At the r2SCAN with HSE06 band edges level, interstitial C in Al8SbAs7 in F-43m (an ordered alloy) (remark: a charge may not be stable; a lower state may be missing) shows a lowest thermodynamically stable charge state of -2 e.

At the r2SCAN meta-GGA level, an In atom (bonded to 6 O; 3.87 Å from the defect) at an O vacancy holding two H (charge 0; as two H on metals; the missing O was bonded to 3 In and 1 Ga; nearest metals Ga at 2.1 Å, In at 2.2 Å, In at 2.2 Å, In at 2.3 Å and In at 3.6 Å) in a-InGaO (In:Ga = 3:1) (remark: such values missed their lab check, which had only other elements; a learned potential made the glass) shows a quadrupole coupling constant C_Q of ¹¹⁵In of 90 MHz and a quadrupole asymmetry parameter η of 0.78.

According to r2SCAN+rVV10, a 6-layer stack of BN in Ab Bc Ca Bc Ab Bc stacking (sites lettered from the bottom, anions in capitals) (remark: not checked against measurements) has an E<sub>b</sub> per interface of 21.71 meV/Å^2.

According to r2SCAN+rVV10 on rev-vdW-DF2 geometries, an ordered monolayer of the phosphonic acid C6H7O3P (R-PO(OH)2 → RPO3H* + H*, R = phenyl, H* on a surface anion) on adsorbate-free GaN(10-10) (remark: this kind of calculation missed its lab check; at one density or more, protons moved, so the layer isn't quite the equation's product) has an optimal packing density among 2.43, 3.04 and 4.06 (lowest energy per molecule) of 3.04 molecules/nm².